First-principles data

With PBEsol ΔSCF on r2SCAN+rVV10 geometries, we obtain for a C atom (in a molecule with no bond to the surface; bonded to 3 H and C; one of 4 alike) of intact adsorbed Hf(NEtMe)4 on α-cristobalite SiO2 (101) with a trimethylsiloxy grafting density of 2.4 nm⁻² and a surface OH density of 2.4 nm⁻² (coverage 0.61 per nm²) (remark: not checked against measurements; one of several forms of this termination) a C 1s core-level shift (CLS) relative to the C atom with 3 H and one C as nearest neighbors in the free Hf(NEtMe)4 molecule of -0.83 eV.
Calculations on 2-atom rhenium cluster on the (110) surface of tantalum (lowest form found, unreacted with the surface) with RPBE (remark: the same calculation in r2SCAN+rVV10 missed its lab check) yield an island binding energy per atom with respect to well-separated adatoms (> 0 if bound) of -0.09 eV, an E_(N−1) + E_1 − E_N (adsorbed clusters and isolated adatom) of -0.18 eV, an excess energy per atom relative to the bulk metal of 0.82 eV and a cluster binding energy per atom with respect to atoms in vacuum (> 0 if bound) of 6.22 eV.
With BEEF-vdW on rescaled rev-vdW-DF2 geometries, we obtain for interstitial O in the Ru(10-11) subsurface (the most weakly bound atom of an adsorbed layer of 10.6 O atoms/nm² (7 per cell), with the others left on the surface, most stable site 2.15 to 4.3 Å deep) (remark: the same calculation in rev-vdW-DF2 missed its lab check on pure metals) an energy with respect to surface-adsorbed O of 2.75 eV.
With LAK on r2SCAN geometries, we obtain for an In atom (with a share of the trapped electrons; neighbours O at 2.06, 2.09, 2.11 and 2.25 Å; nearest metal In at 2.85 Å; 6.52 Å from the defect) at interstitial H (charge -1; as a hydroxyl; nearest metals In at 2.5 Å, In at 2.5 Å, In at 2.6 Å, In at 2.8 Å and In at 3.2 Å) in amorphous ternary oxide containing indium and gallium in a mole ratio of 3 to 1 (remark: such values missed their lab check, which had only other elements; a learned potential made the glass; metals trap two of the electrons, and in HSE06 such forms are almost never as stable as charge +1; includes a lasting rearrangement of the glass) a ¹¹⁵In nuclear quadrupole coupling constant (C_Q) of -244 MHz and a quadrupolar asymmetry of 0.56.
Calculations on the reaction Si-N + H2S → Si-SH + H-N of one molecule with one Si-N bond in amorphous SiOCN with 11% H (modelled as Si40O40N18C10H14) (at one 1.74 Å bond picked for a low transition state, with the attacked Si bonded to 1 O, 1 N and 2 C, and the leaving N to 1 H and 2 Si at angles of 113° and 121° to the bond) with r2SCAN+rVV10 (remark: the glass is a bond-switching model; the attacked bond doesn't fully break) yield a ZPE correction to the reaction energy (from the gas-phase molecule and pristine glass) of 0.17 eV.
Calculations on interstitial Ir in α-Al2O3 (R-3c) (charge 0, spin 1/2, about C1 symmetry, nucleus: O with 4 Al at 1.91 to 2.04 Å and 1 Ir at 2.36 Å, 2.36 Å from the atom with the most spin) with HSE06 hybrid DFT (remark: this charge is never the stable one) yield a p contribution to the site's PAW-sphere spin magnetisation of 0.045 electrons.
With r2SCAN on HSE06 geometries, we obtain for the H–Ta complex (H_i–Ta_Hf) in monoclinic hafnium(IV) oxide (charge -1, spin 1/2, about C1 symmetry, nucleus: Hf with 7 O at 2.06 to 2.23 Å, 3.95 Å from the atom with the most spin) (remark: hardly checked against measurements for such a metal; the isotropic part lacks core polarization) a ¹⁷⁷Hf isotropic hyperfine parameter a_iso of 7.05 MHz and a ¹⁷⁷Hf anisotropic hyperfine parameter b (A∥ = a + 2b) of 0.41 MHz.
With r2SCAN with a full core hole, we obtain for an O atom (neighbours Ga at 1.82 Å (which has 4 O), Ga at 1.83 Å (4 O), Zn at 2.11 Å (5 O); 2.65 Å from the defect) at an O vacancy (charge +2; the missing O was bonded to 3 Ga; nearest metals Ga at 2.3 Å, Ga at 2.3 Å, Ga at 2.6 Å, Ga at 2.8 Å and Ga at 3.5 Å) in amorphous ternary oxide containing gallium and zinc in a mole ratio of 5 to 1 (remark: such values missed their lab check; a learned potential made the glass) a ΔE_onset (O K-edge XAS, relative to the same atom without the defect) of -0.69 eV and a shift of the intensity-weighted mean energy of the O K-edge absorption vs. the same atom with the defect absent of 0.11 eV.
With HSE06 hybrid DFT, we obtain for S on N's site next to a vacancy of Al in wurtzite AlN (P63mc) (charge +1, spin 3/2, about Cs symmetry) (remark: the ground state is unsure) a total spin population on the Al atoms of 0.06 electrons, a total spin population on the N atoms of 2.79 electrons and a total spin population on the S atoms of 0.15 electrons.
With HSE06 on r2SCAN geometries, we obtain for an O atom (bonded to 3 In and 1 Zn; 3.16 Å from the defect) at an O vacancy holding two H (charge 0; as two H on metals; the missing O was bonded to 3 In and 1 Ga; nearest metals Ga at 1.9 Å, In at 2.3 Å, In at 2.4 Å, In at 2.8 Å and Zn at 3.3 Å) in reduced-density amorphous InGaZnO4 (ρ = 5.53 g cm⁻³) (remark: such values missed their lab check; a learned potential made the glass; includes a lasting rearrangement of the glass) a ¹⁷O QCC (C_Q) of -1.85 MHz.
Calculations on the V_Mo–B complex in MoSi2 (moly disilicide) (I4/mmm, tetragonal) (B next to 4 Si and 3 Mo, including the vacancy's formation, B taken from B2H6 with release of H2, removed Mo referred to the pure element) with RPBE on rescaled r2SCAN geometries (remark: not checked against measurements; vacancy energies converge slowly with the cell's size in this crystal) yield a dissolution energy neglecting zero-point vibrations of 5.15 eV and a zero-point-corrected dissolution energy (zero-point term from r²SCAN) of 4.84 eV.
Calculations on a C atom (bonded to H and 2 N; C-N 1.32 to 1.34 Å) of intact adsorbed 1,2,4-triazole on clean Co(0001) (coverage 1.19 per nm²) with PBEsol ΔSCF on r2SCAN+rVV10 geometries (remark: its lab check passed, but had no case like this; a charge-transfer final state, so the main line may lie higher) yield a BE(C 1s) relative to the Fermi edge with single-line experimental calibration of 286.28 eV.